(010)-oriented Zr₂Ru₃PdSi₃ surface (Amm2, #38), thickness t = 10.9 Å
functional: r²SCAN+D3(BJ)
E_surf: 2.8 J m⁻²